First-principles data

We ran DFT (PBE) on the (100) surface of AlB2N3 [Imm2] (5.5 Å film) and found that its CBM depth below vacuum is 3.10 eV. We ran AM05 on the (100) surface of CrNbO4 [I-4m2] (3.9 Å film) and found that its CBM depth below vacuum is 4.55 eV. We ran optB88-vdW on a two-dimensional (2D) nanosheet of 3R-molybdenum diselenide [R3m] (1L) and found that its CBM depth below vacuum is 4.16 eV. We ran revPBE on a two-dimensional (2D) nanosheet of ZrHf₂S₄Te₂ [C2/m] (layer count 2) and found that its CBM depth below vacuum is 4.94 eV. When ordered Cd₀.₅Hg₀.₅Te(110) [Pmc2₁] (11.9 Å thick) is calculated with PBEsol+D3(BJ), the CBM depth below vacuum is 4.19 eV. When a two-dimensional (2D) nanosheet of Tl₂O (thallium(I) oxide) [R3̄m] (1L) is calculated with optB86b-vdW, the CBM depth below vacuum is 3.95 eV. We ran DFT (PBEsol) on the (010) face of HfSiO₄ (hafnium silicate) [Cmmm] (9.8 Å thick) and found that its CBM depth below vacuum is 5.80 eV. When Pb₃C₂Ge(112̄0) [P3m1] (4.0 Å thick) is calculated with DFT (PBE), the CBM depth below vacuum is 4.14 eV. We ran DFT (LDA) on beta-lithium gallate(100) (5.4 Å thick) and found that its CBM depth below vacuum is 2.86 eV. We ran PBE+D3(BJ) on a sheet of beta-GaSe [P63/mmc] (3 layers) and found that its CBM depth below vacuum is 4.00 eV. Experimentally, GaSe (phase not stated) has an electron affinity of 3.35 eV. When a two-dimensional (2D) nanosheet of SnHf₂S₃Se₃ is calculated with LAK, the CBM depth below vacuum is 5.21 eV. When PdLi₂H₄(101) [I4/mmm] (3.7 Å thick) is calculated with hybrid DFT (HSE06), the CBM depth below vacuum is 2.74 eV. When ordered Cd₀.₅Zn₀.₅O(010) [Pmc2₁] (6.0 Å thick) is calculated with DFT (PBEsol), the CBM depth below vacuum is 5.04 eV. We ran DFT (LDA) on a two-dimensional (2D) nanosheet of ordered W₀.₅Mo₀.₅Te₂ [Cm] (layer count 2) (remark: doubtful) and found that its CBM depth below vacuum is 3.96 eV. We ran hybrid DFT (HSE06) on a two-dimensional (2D) nanosheet of Sn₃S₂TeSe₃ (remark: doubtful) and found that its CBM depth below vacuum is 5.22 eV. When MoTiZnO₆(010) [Cm] (5.5 Å thick) is calculated with DFT (LDA), the CBM depth below vacuum is 5.33 eV. We ran HSE06@PBE on β-bismuth trifluoride(010) (7.2 Å thick) and found that its CBM depth below vacuum is 3.53 eV. We ran PW91 on a two-dimensional (2D) nanosheet of Zr₂HfS₆ and found that its CBM depth below vacuum is 5.22 eV. We ran HSE06@PBE on the (100) surface of Ga2AlP3 [I-4m2] (3.9 Å film) and found that its CBM depth below vacuum is 3.45 eV. When a sheet of HfSn3S8 [C2/m] (1 layer) is calculated with r²SCAN+D3(BJ), the CBM depth below vacuum is 5.75 eV. We ran HSE06@PBE on the (110) surface of theta-Al2O3 [C2/m] (11.4 Å film) and found that its CBM depth below vacuum is 2.84 eV. In the lab, Al2O3 (phase not stated) shows an electron affinity of 1.92 eV. We ran DFT (PBEsol) on the (010) surface of Ga2AlAs2Sb [Imm2] (8.3 Å film) and found that its CBM depth below vacuum is 4.10 eV. When the (001) surface of monoclinic ZrO2 [P21/c] (10.6 Å film) is calculated with DFT (PBEsol), the CBM depth below vacuum is 3.28 eV. When ZrO2 (phase not stated) is measured, the electron affinity is 2.5 eV. When Al₂InAs₃(010) [Imm2] (18.7 Å thick) is calculated with SCAN, the CBM depth below vacuum is 4.25 eV. We ran DFT (PBEsol) on Al₂NP(112̄0) [P3m1] (6.9 Å thick) and found that its CBM depth below vacuum is 3.82 eV. When a two-dimensional (2D) nanosheet of LiOH (lithium hydroxide) [P4/nmm] (1L) is calculated with DFT (LDA), the CBM depth below vacuum is 1.30 eV. We ran DFT (r2SCAN) on the (001) surface of ZrTiO4 [P2/c] (12.7 Å film) and found that its CBM depth below vacuum is 3.65 eV. When a (10-10) film of GaN (about 8 Å thick, with B for the outermost Ga) is calculated with DFT (LDA), the CBM depth below vacuum is 4.22 eV. When ordered Cd₀.₅Zn₀.₅Se(112̄0) [P3m1] (8.2 Å thick) is calculated with r²SCAN+D3(BJ)-ATM, the CBM depth below vacuum is 3.88 eV. When CdSb-type zinc monoantimonide(001) (12.3 Å thick) is calculated with DFT (PBE), the CBM depth below vacuum is 4.21 eV. We ran DFT (PBE) on PbCa₂F₆(101̄0) [P3̄m1] (7.0 Å thick) and found that its CBM depth below vacuum is 2.29 eV. When the (11-20) surface of beta-NaS [P63/mmc] (6.8 Å film) is calculated with DFT (LDA), the CBM depth below vacuum is 2.89 eV.